Simulation summary

orthorhombic ordered Ga0.5Al0.5As (Pmn2_1, no. 31), (110) surface plane, slab thickness = 3.6 Å by DFT (PBEsol) -> avg. NN distance r_NN 2.432 Å, vertical distance between the film's topmost and bottommost nuclei 3.200 Å, shortest interatomic distance 2.422 Å
FeCoNi2B2 (Fmm2), (110) surface, 3.6 Å film by DFT (PBEsol) -> avg. NN distance r_NN 1.941 Å, vertical distance between the film's topmost and bottommost nuclei 2.461 Å, shortest interatomic distance 1.822 Å